Calculated properties

NiGe4 (P4/nbm), (101)-oriented surface, film thickness 5.7 Å / DFT-HSE06 / calculated electronic band gap: 0.00 eV
Ag2GeTe3 (Cmc2_1), (010)-oriented surface, film thickness 3.8 Å / DFT-HSE06 / calculated electronic band gap: 1.88 eV; vs expt.: bulk Ag2GeTe3 (phase not stated): band gap 0.25 eV (electrical)
VTe2H (R3m), 2D slab, 2-layer stack / HSE06+D3 / calculated electronic band gap: 1.39 eV
mercuric selenide (HgSe) (Pmn2_1) / DFT-HSE06 / calculated electronic band gap: 0.78 eV; vs expt.: HgSe (F-43m): band gap 0.0 eV (zero-gap material)
CsRbPdH2 (Cmcm) / DFT-r2SCAN / calculated electronic band gap: 1.48 eV
Hf2Zr3Se7Te3 (Cm) / HSE06+D3(BJ) / calculated electronic band gap: 0.26 eV
AgCuTeO (P4/nmm), (100)-oriented surface, film thickness 3.8 Å / DFT-r2SCAN / calculated electronic band gap: 0.00 eV
La2Fe2P2N (C2/m), (110)-oriented surface, film thickness 3.5 Å / DFT-r2SCAN / calculated electronic band gap: 0.00 eV
NbNiAs (Pnma), (100)-oriented surface, film thickness 6.2 Å / TM / calculated electronic band gap: 0.00 eV
ZrTi3C2S2 (P3m1) / DFT-HSE06 / calculated electronic band gap: 0.00 eV
Rh6Al2B (Fm-3m), (111)-oriented surface, film thickness 9.0 Å / DFT-r2SCAN / calculated electronic band gap: 0.00 eV
Cs2MnBr6 (Fm-3m), (111)-oriented surface, film thickness 12.2 Å / HISS / calculated electronic band gap: 1.59 eV
Ga5As4Sb (I-4m2) / HISS / calculated electronic band gap: 1.24 eV
Pt2ZnGa2 (P4/mbm) / HISS / calculated electronic band gap: 0.00 eV
TaPd3 (P63/mmc), (10-10) surface, 14.2 Å film / GAM / calculated electronic band gap: 0.00 eV
Zn3Cd3SnGe5As12 (P1) / CAM-B3LYP / calculated electronic band gap: 2.85 eV
RuNbO4 (P-42_1m), (100)-oriented surface, film thickness 9.6 Å / DFT-HSE06 (remark: doubtful) / calculated electronic band gap: 0.56 eV
CsCa2O6I (R3) / HSEsol / calculated electronic band gap: 4.30 eV
Fe3Pt6Mn2Ni (C2/m) / PBEsol+DMFT (remark: not the ground state) / calculated electronic band gap: 0.00 eV
Nb5In (P4/mmm), (110)-oriented surface, film thickness 9.6 Å / BEEF-vdW / calculated electronic band gap: 0.00 eV
Sr2MgS3 (P-3m1), (10-10)-oriented surface, film thickness 7.0 Å / TASK / calculated electronic band gap: 3.90 eV
Ca2Ni2GaC (Immm) / DFT-PBEsol / calculated electronic band gap: 0.00 eV
MnRh3Ga2 (P-3m1) / DFT-HSE06 / calculated electronic band gap: 0.00 eV
WPt4Cu3 (I4/mmm), (100)-oriented surface, film thickness 9.7 Å / DFT (LDA) / calculated electronic band gap: 0.00 eV